First-principles data

* amorphous SiO2 surface bearing 4.1 OH groups per nm², reaction [C2H3O2]* + HfCp2Me2 → Me* + [C2H3O2]Hf(C5H5)2Me (HfCp2Me2 = bis(cyclopentadienyl)dimethylhafnium) at a full inhibitor layer of acetic acid (bound by AcOH + OH* → C2H3O2* + H2O; 3.4 per nm²), less one molecule per cell,, 1.45 nm² surface unit cell, gas-phase pressure of 10 Pa: transition-state theory on HSE06-D3(BJ)//r2SCAN+rVV10 (remark: not checked against measurements; from a constrained structure, not a true saddle; one patch of a glass that a learned potential made; the slab has a lower form; the true top may be higher; with estimated vibrations) base-10 logarithm of the per-site net rate in s⁻¹ at 150 °C, assuming no competing reactions -14.2, base-10 logarithm of the per-site net rate in s⁻¹ at 250 °C, assuming no competing reactions -11.8, base-10 logarithm of the per-site net rate in s⁻¹ at 350 °C, assuming no competing reactions -10.2
* pristine Ru(0001), reaction [C4H10O3P]H* + RuCp2 → [C4H10O3P]Ru(C5H5)* + CpH (RuCp2 = bis(cyclopentadienyl)ruthenium) at a full inhibitor layer of butylphosphonic acid (bound by BuPO3H2 → PC4H10O3* + ½ H2; 5.7 per nm²), less one molecule per cell,, 1.57 nm² surface unit cell, gas-phase pressure of 10 Pa: transition-state theory on rev-vdW-DF2//r2SCAN+rVV10 (remark: not checked against measurements; from a constrained structure, not a true saddle; the final products' energy is unknown; the reference layer relaxed to a lower form; with estimated vibrations) base-10 logarithm of the per-site net rate in s⁻¹ at 150 °C, assuming no competing reactions -35.6, base-10 logarithm of the per-site net rate in s⁻¹ at 250 °C, assuming no competing reactions -28.8, base-10 logarithm of the per-site net rate in s⁻¹ at 350 °C, assuming no competing reactions -24.2